Computed values

Q: What does r²SCAN give for a Ga atom (with a share of the trapped electrons; neighbours O at 1.92, 1.97 and 1.98 Å; nearest metal Ga at 2.60 Å; 2.16 Å from the defect) at an O vacancy holding one H (charge -1; as H on metal; the missing O was bonded to 1 In, 1 Ga and 1 Zn; nearest metals Zn at 2.0 Å, In at 2.1 Å, Ga at 2.2 Å, Ga at 2.6 Å and Ga at 2.9 Å) in a-InGaZnO4 (remark: not checked against measurements; a learned potential made the glass; it may ionize in a larger cell; metals trap two of the electrons, and in HSE06 such forms are almost never as stable as charge +1; without the cell's charged background, about 0.2 eV higher per unit of positive charge; with the core hole its sign may differ)?
A: The Ga 1s binding energy shift without final-state effects, relative to the Ga average in the defect-free film is -0.16 eV and the change in the atom's initial-state Ga 1s binding energy on introducing the defect is -0.16 eV.